Zr₂NiAsP [P6₃/mmc], neutral Ni(As), 30 atoms/cell by r²SCAN+rVV10 → mean density of states in a window of roughly ±0.4 eV centred on E_F 0.403 states/eV per atom
Ti₃VSi₈ [C2], Bi(Si) (site 5 of 6), 1 in every 24 substituted by r2SCAN meta-GGA → mean density of states in a window of roughly ±0.4 eV centred on E_F 0.415 states/eV per atom
NbRu₂Cu [P4/mmm] by HSE06 hybrid DFT → mean density of states in a window of roughly ±0.4 eV centred on E_F 0.620 states/eV per atom
Mn₂CoB₂ [Cmmm], Pd(Co), 1 in every 6 substituted by r2SCAN meta-GGA → mean density of states in a window of roughly ±0.4 eV centred on E_F 0.391 states/eV per atom, spin polarization near E_F 20.37 %, net spin magnetic moment per cell 41.46 μB, highest spin magnetic moment among all atomic sites 2.909 μB
RhSn₂ [I4/mcm] by rev-vdW-DF2 → mean density of states in a window of roughly ±0.4 eV centred on E_F 0.409 states/eV per atom
Ir₅Co₃ [Cmmm], neutral V(Co) (next to 2 Co and 10 Ir), 32 atoms/cell by r2SCAN meta-GGA → mean density of states in a window of roughly ±0.4 eV centred on E_F 1.107 states/eV per atom, spin polarization near E_F -16.07 %, net spin magnetic moment per cell 28.26 μB, highest spin magnetic moment among all atomic sites 2.019 μB
YB4 [P4/mbm] by GGA-PBEsol → mean density of states in a window of roughly ±0.4 eV centred on E_F 0.116 states/eV per atom
HfZr2Ga2 [P4/mbm], Sn substituting for Ga, 1 in 12 by r2SCAN meta-GGA → mean density of states in a window of roughly ±0.4 eV centred on E_F 0.933 states/eV per atom
UFe3B2 [P6/mmm], neutral U vacancy, 36-atom cell by GGA-PBEsol (remark: doubtful) → mean density of states in a window of roughly ±0.4 eV centred on E_F 0.961 states/eV per atom, net spin magnetic moment per cell 0.887 μB, highest spin magnetic moment among all atomic sites 0.683 μB
Nb₅Ge₃ [P6₃/mcm], neutral Geᵢ, 32 atoms/cell by r²SCAN-L → mean density of states in a window of roughly ±0.4 eV centred on E_F 0.603 states/eV per atom
HfNb₄C₃ [P6₃/mmc] by HISS → mean density of states in a window of roughly ±0.4 eV centred on E_F 0.351 states/eV per atom, second-order elastic constant C11 493.3 GPa, second-order elastic constant C12 145.1 GPa, second-order elastic constant C13 121.5 GPa, second-order elastic constant C33 493.7 GPa, second-order elastic constant C44 -523.7 GPa
Nb₂MoCrN₄ [C2/m], neutral Cr(Nb), 32 atoms/cell by r²SCAN+rVV10 (remark: doubtful) → mean density of states in a window of roughly ±0.4 eV centred on E_F 0.243 states/eV per atom, spin polarization near E_F 8.21 %, net spin magnetic moment per cell 0.265 μB, highest spin magnetic moment among all atomic sites 2.408 μB
Fe5Ge [P-3m1], neutral Fe-on-Ge antisite, 36-atom cell by r2SCAN meta-GGA → mean density of states in a window of roughly ±0.4 eV centred on E_F 0.527 states/eV per atom, spin polarization near E_F -31.95 %, net spin magnetic moment per cell 80.63 μB, highest spin magnetic moment among all atomic sites 2.865 μB
ScNi₂Au [P4/mmm] by HSE06 hybrid DFT (remark: doubtful) → mean density of states in a window of roughly ±0.4 eV centred on E_F 0.251 states/eV per atom
Ag2GeTe3 [Cm] by HSE06 hybrid DFT → mean density of states in a window of roughly ±0.4 eV centred on E_F 0.171 states/eV per atom
C15 TaCo₂ [Fd3̄m] by GGA-PBEsol → mean density of states in a window of roughly ±0.4 eV centred on E_F 1.392 states/eV per atom, spin polarization near E_F -11.04 %, highest spin magnetic moment among all atomic sites 0.321 μB
NbRhCo₄ [F4̄3m] by MS-B86bl → mean density of states in a window of roughly ±0.4 eV centred on E_F 1.067 states/eV per atom, spin polarization near E_F -56.24 %, highest spin magnetic moment among all atomic sites 1.643 μB
Mn₄AlSnC₂ [P6̄m2], neutral V(Al), 32 atoms/cell by HISS (remark: not the ground state) → mean density of states in a window of roughly ±0.4 eV centred on E_F 0.306 states/eV per atom, spin polarization near E_F 18.94 %, highest spin magnetic moment among all atomic sites 3.466 μB
Ta₃W₂N₅ [P6̄m2], neutral V(Ta) (site 1 of 2), 40 atoms/cell by vdW-DF → mean density of states in a window of roughly ±0.4 eV centred on E_F 0.327 states/eV per atom
MgCo₆Zn₆ [C2/m], Au(Co) (site 1 of 2), 1 in every 12 substituted by HSE12 → mean density of states in a window of roughly ±0.4 eV centred on E_F 0.199 states/eV per atom, spin polarization near E_F 30.13 %, net spin magnetic moment per cell 19.21 μB, highest spin magnetic moment among all atomic sites 1.955 μB
Sr₃Ni₄Sb₄ [I4̄2m], neutral Sb(Ni), 33 atoms/cell by HISS → mean density of states in a window of roughly ±0.4 eV centred on E_F 0.387 states/eV per atom
Al [P31m], In(Al) (site 1 of 4), 1 in every 54 substituted by r2SCAN meta-GGA (remark: doubtful) → mean density of states in a window of roughly ±0.4 eV centred on E_F 0.435 states/eV per atom
Hf₃Zr₂S₆Te₄ [Cm] by BEEF-vdW → mean density of states in a window of roughly ±0.4 eV centred on E_F 0.241 states/eV per atom
CsCl-type RhAl, Y(Rh), 1 in every 16 substituted by GGA-PBEsol → mean density of states in a window of roughly ±0.4 eV centred on E_F 0.358 states/eV per atom
Mo₃S₃Br [R3̄], neutral V(Mo), 28 atoms/cell by DFT-LDA → mean density of states in a window of roughly ±0.4 eV centred on E_F 0.443 states/eV per atom
Zr₄AuGe [P4/mcc], Bi(Ge), 1 in every 4 substituted by BEEF-vdW → mean density of states in a window of roughly ±0.4 eV centred on E_F 0.939 states/eV per atom
Sr₃Pt₇Zn₂ [C2/m], neutral Znᵢ, 48 atoms/cell by r²SCAN+SOC → mean density of states in a window of roughly ±0.4 eV centred on E_F 0.403 states/eV per atom
Mg₂Pt₉Sb [P4/mmm] by DFT-LDA → mean density of states in a window of roughly ±0.4 eV centred on E_F 0.626 states/eV per atom
SrAuSi [P6̄m2], Pb(Si), 1 in every 8 substituted by TM → mean density of states in a window of roughly ±0.4 eV centred on E_F 0.545 states/eV per atom
MgY₃Cu₈ [Cm], Au(Cu) (site 3 of 4), 1 in every 24 substituted by HISS → mean density of states in a window of roughly ±0.4 eV centred on E_F 0.450 states/eV per atom
ZrV₄Ru₅ [P4/mmm], neutral v(Zr), 40 atoms/cell by r2SCAN meta-GGA → mean density of states in a window of roughly ±0.4 eV centred on E_F 1.142 states/eV per atom
Y₂MnPt₃Al₄ [P4̄m2] by r2SCAN meta-GGA → mean density of states in a window of roughly ±0.4 eV centred on E_F 0.582 states/eV per atom, spin polarization near E_F -2.58 %, highest spin magnetic moment among all atomic sites 3.755 μB